Computed values

At the DFT-r2SCAN level, Zr2SeS2 (C2/m) shows an intermediate principal plasma energy normalized to the largest of 0.91, a solar absorptance αs (flat surface) of 56 %, a light transmittance τv of a layer of thickness 200 nm under daylight illumination of 0.00 %, a −Re(ε)/Im(ε) at a wavelength of 555 nm of 0.00, a reflectance R at λ = 555 nm of 24 % and a reflectivity difference ΔR between polarisations at λ = 555 nm of 10 points.
According to Eliashberg theory (on r2SCAN's linear response, with PBEsol's spin-orbit correction), tetradymite-type Hf2PTe2 (R-3m) has a linear specific heat coefficient γel (r2SCAN, incl. any SOC correction) of 4.84 mJ/(mol K²), an anisotropic Eliashberg Tc (r2SCAN, with any spin-orbit correction) of 0.2 K, an electron-phonon coupling strength of 0.394, a Tc from the isotropic Eliashberg equations using r2SCAN with any SOC correction applied of 0.2 K, a London magnetic penetration depth of the defect-free crystal (r2SCAN plus any SOC correction) of 64 nm and a ξ_clean (r²SCAN, incl. spin-orbit coupling correction, if any) of 3099 nm.
According to HSEsol, BiRhTe (P213) has a heat of formation of -0.60 eV/atom.
At the r2SCAN+rVV10 level, AgAl3As2Te2 (C2) shows a bulk modulus K of 62 GPa.
At the DFT-r2SCAN level, Mn2GeS4 (Pnma) shows a bulk modulus K of 60 GPa.
At the DFT-r2SCAN level, SrMg2Pd (Cmcm) shows a theoretical electronic band gap of 0.00 eV.
At the Meep, on r2SCAN+rVV10 level, Ba5CdZn2 (I4/mcm) shows a 193 nm extinction ratio as a wire-grid polarizer of -2.2 dB and a 193 nm transmittance as a wire-grid polarizer of 10 %.
According to DFT-r2SCAN, Nb2V2C3 (C2/m) has a volume of 11.4 Å3/atom.
At the DFT-r2SCAN level, AgZnGaTe3 (I-42d) shows a crystal density of 5.78 g/cc, a decomposition energy ΔEd (compound minus competing phases) of 10 meV/atom and an atomization energy per atom of 2.74 eV/atom.
According to G0W0 from r2SCAN, Ni3RhSi4 (P21/m) (start: r²SCAN) has a G0W0 electron lifetime at 2 eV of 9.5 fs, a G0W0 electron inelastic scattering length at 2 eV of 4.9 nm, a quasihole lifetime at 2 eV from one-shot GW of 10.0 fs, an inelastic scattering length of holes at 2 eV in the G0W0 approximation of 1.2 nm and a G0W0 electron inelastic scattering length at 5 eV of 1.8 nm.
At the r2SCAN+U level, LiNi4O8 (C2/m) shows a bulk modulus K of 74 GPa.
According to DFT-r2SCAN, the (10-1) surface of Y6N5 (C2/m) has a work function Φ of 2.23 eV.
At the r2SCAN+rVV10 level, thortveitite (scandium pyrosilicate) shows a heat of formation of -3.49 eV/atom.
At the DFT-r2SCAN level, Y2ScN3 (P-3m1) shows an a-axis lattice thermal conductivity at 300 K (r2SCAN, phonon BTE) of 12.10 W/m·K, a b-axis lattice thermal conductivity at 300 K from the Boltzmann transport equation with r2SCAN of 12.10 W/m·K, a c-axis phonon thermal conductivity κph at T = 300 K (Boltzmann transport equation, r²SCAN meta-GGA) of 11.21 W/m·K, a Λ50 at 300 K (phonon BTE, r2SCAN) of 19.7 nm, a r2SCAN-BTE orientationally averaged lattice thermal conductivity at 300 K in the isotopically pure limit of 11.81 W/m·K and a four-phonon contribution to the total scattering rate of heat-carrying phonons at 300 K (BTE, r2SCAN) of 9.0 %.
According to DFT-r2SCAN, Bi3Cu2Sb3O14 (R-3m) has a theoretical electronic band gap of 0.00 eV.
According to DFT-r2SCAN, AgAsS (Pnma) has a heat of formation of -0.12 eV/atom.
At the harmonic phonons in HSE06 (as a correction to r2SCAN's) level, MgZn4O5 (C2/m) (element: O) shows a per-axis RMS thermal displacement of O atoms at 0 K from HSE06 of 0.0552 Å and a per-axis RMS thermal displacement of O atoms at 298 K from HSE06 of 0.074 Å.
At the DFT-r2SCAN level, Ba8Nb7O24 (P-3m1) shows a shear modulus G of 74 GPa and an elastic modulus (E) of 189 GPa.
According to r2SCAN+rVV10, Rb2PO3 (C2/m) has a bulk modulus K of 35 GPa.
According to r2SCAN+rVV10, Cd4Te3S (P3m1) has a bulk modulus K of 46 GPa.
At the r2SCAN+rVV10 level, Li6MgPd12 (R-3) shows a net spin moment of 0.00 μ_B/atom.
At the r2SCAN+rVV10 level, RuGa2 (Fddd) shows a crystal density of 9.60 g/cc, a decomposition energy ΔEd (compound minus competing phases) of -85 meV/atom and an atomization energy per atom of 4.71 eV/atom.
At the r2SCAN+rVV10 level, SiTeS (P21/c) shows a heat of formation of -0.39 eV/atom.
According to DFT-PBEsol, delafossite CuGaO2 (R-3m) (temperature: 300) has a maximum directional κ_lat at T = 300 K from the phonon BTE with PBEsol force constants of 38.59 W/m·K, a directionally averaged isotopically pure lattice thermal conductivity κ_lat at 300 K from the Boltzmann transport equation with the PBEsol functional of 26.98 W/m·K, a 4ph share of the total scattering rate of heat-carrying phonons in a PBEsol phonon BTE calculation at 300 K of 17.0 %, a mean free path at which the normalised cumulative κph reaches 0.5 at 300 K in PBEsol BTE calculations of 100.8 nm, a κL along a at 300 K (PBEsol, phonon BTE) of 20.49 W/m·K and a κph,b (300 K, PBEsol BTE) of 20.49 W/m·K.
According to DFT-r2SCAN, the (100) surface of SrSc2F8 (C2/m) has an E_vac − E_VBM of 9.23 eV.
According to DFT-HSE06, BaSrNBr (R-3m) has a net spin moment of 0.00 μ_B/atom.
At the derived from HSE06 and from r2SCAN's bands fitted to HSE06's (with spin-orbit coupling) level, MgCd2O3 (Cmc21) shows a theoretical band gap with SOC of 2.25 eV.
According to r2SCAN+rVV10, CuMg2AlSe4 (I-42m) has a heat of formation of -1.08 eV/atom.
According to DFT-r2SCAN, LaMnSi (P4/nmm) has an intermediate principal plasma energy normalized to the largest of 1, a solar absorptance αs (flat surface) of 51 %, a light transmittance τv of a layer of thickness 10 nm under daylight illumination of 25 %, a −Re(ε)/Im(ε) at a wavelength of 633 nm of 0.00, a reflectance R at λ = 633 nm of 48 % and a reflectivity difference ΔR between polarisations at λ = 633 nm of 5 points.
According to DFT-r2SCAN, the Mg3Ag2Ga9 (121) surface (Immm) has a surface energy σ of 0.69 J m-2.
According to r2SCAN+rVV10, the indium trifluoride (11-23) surface (R-3c) has an E_vac − E_VBM of 8.85 eV.
At the DFT-r2SCAN level, the Rb2PaF7 (11-2) surface (C2/c) shows a surface energy σ of 0.23 J m-2.